Calculated properties

## a shorted capacitor of polar (Pca21) Hf0.5Zr0.5O2 (111) between Ru(0001) electrodes, 6 cation planes thick, ordered alloy, hcp Ru strained to fit the film, abrupt single-domain model, polarization counted from cubic fluorite, with Zn in place of all the outermost cations and 1 O removed for each outermost cation at its top interface, polarized toward the top interface, planes counted from the interface that the polarization points away from
r2SCAN+rVV10 results
remark: not checked against measurements
electronic density of states D(E$_{F}$) in cation layer 1: 0.085 per eV per cation
electronic density of states D(E$_{F}$) in cation layer 2: 0.0048 per eV per cation
electronic density of states D(E$_{F}$) in cation layer 3: 0.00023 per eV per cation
electronic density of states D(E$_{F}$) in cation layer 4: 0.00057 per eV per cation
electronic density of states D(E$_{F}$) in cation layer 5: 0.010 per eV per cation
electronic density of states D(E$_{F}$) in cation layer 6: 0.088 per eV per cation

## Ta(110)/w-ZnO(0001)/Ta(110) capacitor in short circuit, 8 cation planes thick, bcc Ta strained to fit the film, single domain, planes counted from the interface that the polarization points away from
r2SCAN+rVV10 results
remark: not checked against measurements; an electrode reconstructed; an interface reacted
electronic density of states D(E$_{F}$) in cation layer 1: 0.088 per eV per cation
electronic density of states D(E$_{F}$) in cation layer 2: 0.016 per eV per cation
electronic density of states D(E$_{F}$) in cation layer 3: 0.011 per eV per cation
electronic density of states D(E$_{F}$) in cation layer 4: 0.0077 per eV per cation
electronic density of states D(E$_{F}$) in cation layer 5: 0.0058 per eV per cation
electronic density of states D(E$_{F}$) in cation layer 6: 0.0088 per eV per cation